Computed values

[PBEsol] LiF₂H (R3̄m), substitutional O on the F site, 1 in every 16 substituted: substitution energy = 4.08 eV
[PBEsol] AgIn (P6/mmm), Pb substituting for Ag, 1 in 18: substitution energy = 1.18 eV
[PBEsol] Zr₃NbN₄ (R3̄m), substitutional Ta on the Nb site, 1 in every 4 substituted: substitution energy = 0.09 eV
[r2SCAN] Si₄C₃Ge (Amm2), substitutional As on the Ge site, 1 in every 4 substituted: substitution energy = -0.64 eV
[HSE06] trigonal LuH₃, substitutional Hf on the Lu site, 1 in every 6 substituted (remark: doubtful: the cell isn't fully relaxed): substitution energy = 1.16 eV
[TPSS] AgNCO (R3̄), substitutional As on the N site, 1 in every 12 substituted (remark: doubtful: it includes the strain energy of another functional's geometry): substitution energy = 1.79 eV
[r2SCAN] La₃CoSn (Pm3̄m), substitutional Ir on the Co site, 1 in every 8 substituted (remark: doubtful: it includes the strain energy of another functional's geometry): substitution energy = -1.00 eV
[r2SCAN] Cu2ZnGeTe4 (I-42m), Co substituting for Ge, 1 in 4 (remark: doubtful): substitution energy = 0.41 eV
[HSE06+D3(BJ)] Hf₂ZrS₄Se₂ (P3m1), substitutional Te on the Se site (next to 3 Hf), 1 in every 8 substituted: substitution energy = 0.96 eV
[r²SCAN+SOC] BaAu6Si8 (R-3), Ge substituting for Si (6-fold site), 1 in 16: substitution energy = 0.18 eV
[PET-OMat-S (machine-learned potential)] Ir₂Ni₈Zn (C2/m), substitutional Pt on the Ir site, 1 in every 6 substituted: substitution energy = -0.12 eV
[PET-OMat-S (machine-learned potential)] NbW₆Mo (Cmmm), substitutional Hf on the W site (site 2 of 3), 1 in every 24 substituted: substitution energy = 0.02 eV
[r²SCAN+SOC] TaTi₅C₄Si₂ (P3̄m1), substitutional vanadium on the Ti site (site 1 of 3), 1 in every 20 substituted (remark: doubtful: it includes the strain energy of another functional's geometry): substitution energy = 0.65 eV
[PBEsol] Sc2VNi9 (P4/mmm), Cr substituting for V, 1 in 4: substitution energy = 1.17 eV
[BEEF-vdW] W (Im-3m), La substituting for W, 1 in 32: substitution energy = 4.24 eV
[r2SCAN] MgZn₃W₄O₁₆ (P2), substitutional N on the O site (site 8 of 8), 1 in every 32 substituted: substitution energy = 4.92 eV